| formula | symmetry | system | functional | remark | theoretical electronic band gap [eV] | experiment |
|---|---|---|---|---|---|---|
| TaRuAgCu | Pmmm | - | HSE | - | 0.00 | - |
| TaPt₂SSe₅ | P3m1 | +0.8% (0001) biaxial strain | SCAN | - | 0.00 | - |
| SnHfSi₂O₈ | Cmm2 | cell parameters taken from SnGeSi₂O₈ | r²SCAN | - | 4.07 | - |
| AgGaSTe | I2₁2₁2₁ | cell parameters taken from AgInSTe | evGW0@r²SCAN | - | 1.17 | - |
| zinc-blende ZnO | - | - | HISS | - | 3.35 | band gap = 3.27 eV (zinc blende) |
| LaY₄Cd | P4/mmm | - | HSEsol+SOC | - | 0.00 | - |
| Na₄BaP₂ | R3̄m | - | evGW@r²SCAN | - | 2.03 | - |
| In₅AlP₄As₂ | P3m1 | under biaxial strain of +2.4% in the (0001) plane, other dimensions fixed | evGW0@r²SCAN | - | 1.03 | - |
| BaSrCa₂O₈ | C2/m | - | evGW0@r²SCAN | - | 5.79 | - |
| Mo₃GeSi₂ | P4/mmm | cell parameters taken from Ru₃GeSi₂ | TM | - | 0.00 | - |
| TaIrRhZn | I4̄m2 | +0.75% uniaxial deformation along [001] | r²SCAN | - | 0.00 | - |
| MgSnF6 | C2/m | - | WC | - | 5.18 | - |
| Ag₂GeTe₃ | Cmc2₁ | cell parameters taken from Ag₂SiTe₃ | r²SCANh | - | 0.77 | unstrained Ag2GeTe3 (phase not stated): band gap = 0.25 eV (electrical) |
| InAl₃P₃As | Pm | cell parameters taken from GaAl₃P₃As | evGW0@r²SCAN | - | 2.31 | - |
| NiGaO₃ | P6₃/mmc | +1% (112̄0) biaxial strain | HSEsol | doubtful | 1.80 | - |
| TiZnIn2 | P4/mmm | on the lattice of ScZnIn2 | r²SCAN+rVV10 | - | 0.00 | - |